Computed values

Formula & Space group & Method & Calculated minimum direct energy gap [eV] \\
\hline
Na$_3$LuI$_6$ & C2 & DFT-HSE06 & 4.61 \\